Simulation summary

We ran DFT (LDA) on a substitutional Fe impurity at the Mo site (next to 2 S and 4 Te) in monoclinic TiMo₃S₂Te₆ [Pm, No. 6] (1 in 6) (remark: doubtful: it includes the strain energy of another functional's geometry) and found that its substitution energy is 1.73 eV. When a substitutional Ge impurity at the Al site in rhombohedral Pb₂AlTaO₆ [R3̄, No. 148] (1 in 4) is calculated with SevenNet-l3i5 (machine-learned potential), the substitution energy is 4.03 eV. When a substitutional Sr impurity at the Ca site in tetragonal CaSO₄ [I4₁/a, No. 88] (1 in 8) is calculated with PET-OMat-S+D3(BJ) (machine-learned potential), the substitution energy is -0.12 eV. We ran rev-vdW-DF2 on Ge substituting for Al (site 1 of 3) in In3Ga2Al3As8 [Cm] (1 in 9) (remark: doubtful: it includes the strain energy of another functional's geometry) and found that its substitution energy is 1.40 eV. We ran DFT-r2SCAN on a substitutional Sn impurity at the Al site in orthorhombic GdAlO₃ (1 in 8) (remark: doubtful: it includes the strain energy of another functional's geometry) and found that its substitution energy is 7.70 eV. When a substitutional Sn impurity at the Co site in D019 WCo₃ [P6₃/mmc, No. 194] (1 in 18) is calculated with r2SCAN+rVV10 (remark: doubtful: it includes the strain energy of another functional's geometry), the substitution energy is 1.63 eV. We ran PET-OMat-S (machine-learned potential) on a substitutional Te impurity at the Cl site in monoclinic CdC₄N₂H₄Cl₂ [C2/m, No. 12] (1 in 4) and found that its substitution energy is 2.90 eV. We ran MS-PBEl on a substitutional Ag impurity at the Cu site in tetragonal Cu₂ZnSnS₄ [I4̄2m, No. 121] (1 in 10) (remark: doubtful: it includes the strain energy of another functional's geometry) and found that its substitution energy is 0.37 eV.